## Mg₂FeO₄ (space group Cmmm, No. 65)
DFT-HSE06 results
electronic part of the relative permittivity (εel): 4.33
refractive index: 2.08
birefringence: 0.663
optical reflectivity at photon energies below Eg: 0.123
electronic polarizability: 8.95 Å³ per formula unit

## V(BF₄)F (space group C2/c, No. 15)
r2SCAN+U and HSE06 results
remark: has imaginary modes
electronic part of the relative permittivity (εel): 1.91
ε0 − ε∞: 1.36
refractive index: 1.38
birefringence: 0.043
optical reflectivity at photon energies below Eg: 0.026
electronic polarizability: 5.12 Å³ per formula unit